* Y2TeO6 (P321): DFT (r2SCAN) theoretical min. direct gap (incl. SOC) 4.19 eV
* LiHgZn2F8 (Cmmm): DFT (r2SCAN) modulus of the zinc nuclear quadrupole coupling e²Qq/h 13.5 MHz, highest Zn NQR frequency 3.69 MHz
* Rb2Ti4H3F21 (P-1): DFT (r2SCAN) distance between the nearest hydrogen and fluorine atoms 0.94 Å, distance between the nearest titanium and fluorine atoms 1.77 Å, distance between the nearest rubidium and fluorine atoms 2.86 Å
* CaRh3Si2 (P6/mmm): DFT (r2SCAN) imaginary part of the dielectric constant due to interband transitions at 0.5 eV 11, imaginary part of the dielectric constant due to interband transitions at 0.75 eV 11, imaginary part of the dielectric constant due to interband transitions at 1 eV 27, imaginary part of the dielectric constant due to interband transitions at 1.25 eV 20, imaginary part of the dielectric constant due to interband transitions at 1.5 eV 21, imaginary part of the dielectric constant due to interband transitions at 2 eV 15